21R-carborundum in R3m by PW91 => E_form -0.26 eV/atom; vs experiment: SiC (β, cubic, F-43m): formation enthalpy -65.3 kJ/mol (298 K)
Sn3Ge3P5N3 in P-6 by vdW-DF (remark: doubtful: it includes the strain energy of another functional's geometry) => E_form 0.48 eV/atom
Cd3Hg3SeTe5 in Cm by GGA-PBEsol => E_form -0.26 eV/atom
Cd3SiS in P3m1 by MACE-MPA-0 (machine-learned potential) (remark: doubtful: it relaxed to a cell whose proportions differ from the given one's by over 8%) => E_form 0.09 eV/atom
LaLuAl2O6 in R32 by DFT-LDA => E_form -3.76 eV/atom
ordered Sc0.8In0.2N in I4/mmm by BLYP => E_form -1.44 eV/atom
Cu3KS2 in C2/m by GGA-PBE (remark: doubtful: it includes the strain energy of another functional's geometry) => E_form -0.45 eV/atom
HfMo2N3 in P63/mmc by SevenNet-l3i5 (machine-learned potential) => E_form -0.73 eV/atom
Cr2TaNbN2 in P4mm by r²SCAN (remark: doubtful: it includes the strain energy of another functional's geometry) => E_form -0.82 eV/atom
ordered Sc2Se0.5Te2.5 in R-3m by MACE-MPA-0 (machine-learned potential) (remark: doubtful: it includes the strain energy of another functional's geometry) => E_form -1.25 eV/atom
Fe2Co2PdNi3 in Pmm2 by PW91 (remark: doubtful: it includes the strain energy of another functional's geometry) => E_form -0.02 eV/atom
Ni2Pd2Co3 in R3m by MACE-MPA-0 (machine-learned potential) => E_form 0.08 eV/atom
In2GaP2Sb in P3m1 by r2SCAN+rVV10 (remark: doubtful: it includes the strain energy of another functional's geometry) => E_form -0.22 eV/atom
Ni4FeLi5O10 in R-3m by PBE+U => E_form -1.59 eV/atom
NaNiFeAs2 in I-4m2 by GGA-PBEsol (remark: doubtful: it includes the strain energy of another functional's geometry) => E_form -0.31 eV/atom
HfWN2 in P-6m2 by rSCAN => E_form -0.98 eV/atom